Computed values

[HISS] Pb2STe (R3m), (11-20) surface, 8.5 Å film: computed minimum direct band gap = 2.094 eV